DFT results

According to r²SCAN+rVV10, CaIn4I4Br2 in P4/mnc, #128 has a bulk elastic modulus of 18 GPa.
At the r²SCAN level, Ba2Ca(BO3)2 in C2/m, #12 shows a bulk elastic modulus of 86 GPa.